With r2SCAN, from the Fermi surface, we obtain for Ta3S2 (Aem2) a mean plasma frequency of 0.58 eV.